Within r²SCAN, a V_O–2F complex near the a-Al2O3/β-Ga2O3(-201) interface (0.7 Å into the a-Al2O3 from interface 2) (remark: one site in one model; a lower structure may be missing; includes a wider rearrangement of the stack; not checked against measurements) is found to have a binding energy (positive if bound) relative to 2 separate atoms of interstitial F 4.5 Å into the β-Ga2O3 (Fermi level at the VBM of β-Ga2O3) of 7.12 eV and a binding energy (positive if bound) relative to 2 separate atoms of interstitial F 4.5 Å into the β-Ga2O3 (Fermi level at mid-gap of β-Ga2O3) of 6.92 eV.